{"formula": "Zn2SSe", "sg": "Cm, #8", "xc": "PBE", "volume [Å³ per atom]": 22}